Calculated properties

Formula	Symmetry	Case	Method	Remark	Result	expt.
VNbO4	I-4m2, #119	-	MS-B86bl	-	density of states within about 0.4 eV of the Fermi level 0.378 states/eV per atom; spin polarisation near the Fermi level 90.23 %; largest spin moment on one atom 1.812 μB	-
Sc2InS4	I41/amd, #141	neutral S-site vacancy (V_S), 28-atom cell	PBEsol	-	density of states within about 0.4 eV of the Fermi level 0.377 states/eV per atom	-
TiMo2GaC2	P63/mmc, #194	neutral Ga-on-C antisite (Ga_C), 48-atom cell	r2SCAN-L	-	density of states within about 0.4 eV of the Fermi level 0.426 states/eV per atom	-
C11b Cr2Al	-	substitutional Sc on the Al site (Sc_Al), 1 in 9	r2SCAN	-	density of states within about 0.4 eV of the Fermi level 0.731 states/eV per atom	-
HfTi4NbN6	P3m1	neutral Hf-on-Ti antisite (site 1 of 4), 48-atom cell	r2SCAN+SOC	-	density of states within about 0.4 eV of the Fermi level 0.404 states/eV per atom	-
WMo2Ru5	Fmm2, #42	-	HSE12s	-	density of states within about 0.4 eV of the Fermi level 0.629 states/eV per atom	-
Nb2CrPt9	P4/mmm, #123	neutral Pt-site vacancy (V_Pt) (site 3 of 4), 24-atom cell	MS0	-	density of states within about 0.4 eV of the Fermi level 0.498 states/eV per atom; spin polarisation near the Fermi level 28.91 %; net spin moment of the cell 8.302 μB; largest spin moment on one atom 3.542 μB	-
PtNb2Te6	C2/m, #12	substitutional Zr on the Nb site (Zr_Nb), 1 in 10	optB88-vdW	-	density of states within about 0.4 eV of the Fermi level 0.333 states/eV per atom	-
Sr3Ga8	P-1, #2	-	r2SCAN+SOC	-	density of states within about 0.4 eV of the Fermi level 0.350 states/eV per atom	-
PdSnTe4	P2/m, #10	neutral Te-site vacancy (V_Te) (6-fold site), 24-atom cell	PBEsol	-	density of states within about 0.4 eV of the Fermi level 0.507 states/eV per atom	-
LaTiO3	R-3c, #167	neutral He interstitial defect (He_i), 30-atom cell	BEEF-vdW	-	density of states within about 0.4 eV of the Fermi level 0.504 states/eV per atom	-
RuPt8	I4/mmm, #139	substitutional Pd on the Pt site (Pd_Pt) (next to 10 Pt and 2 Ru), 1 in 24	optB86b-vdW	-	density of states within about 0.4 eV of the Fermi level 1.537 states/eV per atom	-
WAlO4	Cmmm, #65	substitutional La on the W site (La_W), 1 in 4	rMS-RPBEl	doubtful: the average over energy may be far from the value at the Fermi level itself, and can even change the other way	density of states within about 0.4 eV of the Fermi level 0.120 states/eV per atom	-
Sc4Rh2CoZn	R-3m, #166	substitutional La on the Sc site (La_Sc) (next to 1 Co, 4 Rh, 6 Sc and 3 Zn), 1 in 16	WC	-	density of states within about 0.4 eV of the Fermi level 0.576 states/eV per atom	-
Sc2BiTe	R-3m, #166	neutral Te-site vacancy (V_Te), 28-atom cell	MN15-L	-	density of states within about 0.4 eV of the Fermi level 0.524 states/eV per atom	-
La4GePTe2	P2/m	neutral Te-on-P antisite, 32-atom cell	HISS	-	density of states within about 0.4 eV of the Fermi level 0.282 states/eV per atom	-
Nb2CSSe	P3m1, #156	substitutional Si on the C site (Si_C), 1 in 7	r2SCAN+SOC	-	density of states within about 0.4 eV of the Fermi level 0.285 states/eV per atom	-
ZrNb2N3	R32, #155	neutral Zr-site vacancy (V_Zr), 48-atom cell	r2SCAN	-	density of states within about 0.4 eV of the Fermi level 0.319 states/eV per atom	-
La2Ru3Ni	R-3m, #166	substitutional Hf on the La site (Hf_La), 1 in 8	optB88-vdW	-	density of states within about 0.4 eV of the Fermi level 0.957 states/eV per atom	-
Sc5AuAl4	P4/mmm, #123	neutral Sc-site vacancy (V_Sc) (site 2 of 3), 40-atom cell	PBEsol	-	density of states within about 0.4 eV of the Fermi level 0.653 states/eV per atom	-
V2NAs	P63/mmc, #194	substitutional Sn on the vanadium site (Sn_V), 1 in 16	LDA (VWN)	-	density of states within about 0.4 eV of the Fermi level 0.801 states/eV per atom	-
Ru3Pt5	P4/mmm, #123	substitutional Ag on the Ru site (Ag_Ru) (site 2 of 2), 8.33% Ag	rMS-RPBEl	-	density of states within about 0.4 eV of the Fermi level 1.249 states/eV per atom	-
Zn3Ga2Ge3N8	Cmm2, #35	-	HSE06	-	density of states within about 0.4 eV of the Fermi level 0.005 states/eV per atom	-
Ta3B2	P4/mbm, #127	-	LDA	-	density of states within about 0.4 eV of the Fermi level 0.283 states/eV per atom	-
AuSnSb	P213, #198	substitutional Ge on the Sb site (Ge_Sb), 1 in 8	LDA	-	density of states within about 0.4 eV of the Fermi level 0.434 states/eV per atom	-
ZrTi2VS8	P-1	neutral Ti vacancy (site 1 of 2), 36-atom cell	HSE06	-	density of states within about 0.4 eV of the Fermi level 0.211 states/eV per atom; spin polarisation near the Fermi level -53.71 %; net spin moment of the cell 0.829 μB; largest spin moment on one atom 0.928 μB	-
ZrNiAl	P-62m	Au substituting for Ni (6-fold site), 16.7% Au	SCAN	-	density of states within about 0.4 eV of the Fermi level 0.624 states/eV per atom	-
Sr4HfCoO8	Cmmm, #65	neutral Sr-site vacancy (V_Sr) (site 1 of 2), 28-atom cell	PBEsol	-	density of states within about 0.4 eV of the Fermi level 0.395 states/eV per atom; spin polarisation near the Fermi level -75.22 %; net spin moment of the cell 4 μB; largest spin moment on one atom 1.209 μB	-
TaNb4N5	Cm	-	LDA (VWN)	-	density of states within about 0.4 eV of the Fermi level 0.154 states/eV per atom	-
LaNi3Cu	Imma, #74	neutral Ni-site vacancy (V_Ni) (6-fold site), 30-atom cell	PBEsol	-	density of states within about 0.4 eV of the Fermi level 0.880 states/eV per atom	-
MnO	P42/mmc, #131	-	WC	-	density of states within about 0.4 eV of the Fermi level 0.534 states/eV per atom; spin polarisation near the Fermi level 8.12 %; largest spin moment on one atom 3.487 μB	MnO (Fm-3m): ordered moment = 5 μB (for Mn, neutron diffraction)
HfMn4In	F-43m, #216	substitutional Zr on the Hf site (Zr_Hf), 1 in 4	r2SCAN+rVV10	-	density of states within about 0.4 eV of the Fermi level 0.603 states/eV per atom; spin polarisation near the Fermi level -4.87 %; net spin moment of the cell 52.04 μB; largest spin moment on one atom 3.628 μB	-